DFT results

Formula	Symmetry	System	Theory	Result	experiment
In2B3	C2/m, no. 12	-	DFT-r2SCAN	volume 15.5 Å³ per atom	-
Zr3O3N2	Cmcm, no. 63	-	diffusion Monte Carlo on cohesion (with LDA's fixed nodes)	cohesive energy by diffusion Monte Carlo 7.52 eV per atom	-
Ti2VAl	P4/mmm	-	DFT-r2SCAN	calculated band gap 0.00 eV	-
HfNbO4	I41md	double counting: following, bands: r2scan, kelvin: 600	r²SCAN+DMFT at 600 K	magnetic ions' share of the states at the poorer edge of the gap by DMFT, taken as 0 if there is no gap or a wide band sets it 0.00 %	-
TiHfAg2O5	P1, no. 1	-	DFT-r2SCAN	formation energy -2.33 eV per atom	-
Ba2CaRuSb3	P21/m	compare: mixture	RPBE	volume in RPBE 35.75 Å³ per atom; formation energy in RPBE -0.765 eV per atom	-
Y2SbTe2(0 1 0)	Ibam, no. 72	-	DFT-r2SCAN	work function 3.95 eV	-
CuNiO3	Cmmm	(241) surface	DFT-r2SCAN	surface energy 1.61 J/m²	-
AuWNbTi	P4/nmm, no. 129	-	DFT-r2SCAN	bulk modulus 192 GPa	-
Ag2GeO3 (silver metagermanate)	Aem2, no. 39	-	DFT-r2SCAN	calculated band gap 0.32 eV	Ag2GeO3 (phase not stated): band gap = 1.8 eV
Cu3Sb2	Pnma	-	DFT-PBEsol	volume 17.4 Å³ per atom	-
Cu2MnSnO4	P2/m	-	r²SCAN+U	density 5.81 g/cm³; energy above competing phases 56 meV/atom	-